Simulation summary

| compound | space group | method | remark | mixing energy relative to Ba3GaO5 and Ba3InO5 in the I4/mcm structure [meV atom⁻¹] |
|---|---|---|---|---|
| Ba6InGaO10 | I-42m, no. 121 | MACE-MPA-0 (machine-learned potential) | doubtful: the cell and its end members may not have kept one structure | 5.853 |